Calculated properties

Calculations on the (0001) surface of Rh6Ce2Ba (P-3m1) (another cut of the same face) with PBE yield a specific surface energy of 0.70 J/m2. Calculations on AlGaBeTe4 (I-4) with HSE06 yield a theoretical E_gap of 1.71 eV. Calculations on Si: the Si(001) surface with 1 C, 3 O and 2 H added, structure c2b8c0 with r2SCAN yield a total energy change from the initial state of -6.13 eV. Calculations on Sr2PbHf2O7 (I4/mmm) with r2SCAN yield a net magnetization of 0.00 Bohr magnetons per atom. Calculations on the (211) surface of L12 InZr3 with PBE yield a specific surface energy of 1.70 J/m2. With r2SCAN+U, we obtain for FeCuBa2O5 (Pmmm) a net magnetization of 0.50 Bohr magnetons per atom. Calculations on the (100) surface of CsCl-type MgY with r2SCAN yield a specific surface energy of 1.03 J/m2. With r2SCAN, we obtain for BaRbH3 (P4/nmm) a volume of 21.7 Å³ per atom. With HSE06, we obtain for K2SiS3 (C2/m) a theoretical minimum vertical gap between the valence and conduction bands of 3.87 eV. Calculations on hydrogen at an interstitial site in In2Rh3Ge5 (I4/mmm) with r2SCAN yield a binding energy for single-H insertion of -0.62 eV, a ΔV_rel(H_i) of 1.9 Å3 and a change in total magnetic moment of the cell on adding one H atom of 0.00 Bohr magnetons. With r2SCAN+rVV10, we obtain for HfH2P2O6 (P21/c) a net magnetization of 0.00 Bohr magnetons per atom. With r2SCAN, we obtain for Cu3PS4 (P63mc) a theoretical minimum vertical gap between the valence and conduction bands of 0.96 eV. With r2SCAN, we obtain for Sr2CN2Cl2 (C2/m) a net magnetization of 0.00 Bohr magnetons per atom. With VASP (PBEsol), we obtain for H in Cu with 100 ppm of Sc impurities at 240 °C a migration barrier of 0.410 eV, a binding energy of the trap of 0.0670 eV, a log10 of the apparent Sieverts constant in mol m⁻³ Pa^(−1/2) of -3.14 and a log₁₀ of the permeability Φ in mol/(m·s·Pa^0.5) of -13.45. Calculations on SbIO6 (R-3) with r2SCAN+rVV10 yield a density of 6.26 g cm⁻³ and an E_coh of 3.43 eV per atom. Calculations on SnGaO3Cl (R-3) with r2SCAN+rVV10 yield a CBM effective mass of 0.47 m_0.